Calculated properties

TiN(100) (bare) versus OH-terminated a-Al₂O₃ at 7.2 per nm², initial uptake of tricarbonyl(cycloheptatriene)molybdenum after the inhibitor butylphosphonic acid (100 Pa; a full layer wherever it stays), 10 Pa precursor partial pressure by transition-state theory on r²SCAN+rVV10 (no better than guessing on published processes) (remark: this method missed its lab check on sticking probabilities; first steps on ideal surfaces, not a film's selectivity; one patch of a glass that a learned potential made; the slab has a lower form; this approach missed its lab check on selectivity; uptake on TiN(100) is rough) => log10 of the uptake rate on TiN(100) over that on Al2O3 (150 °C) -75.3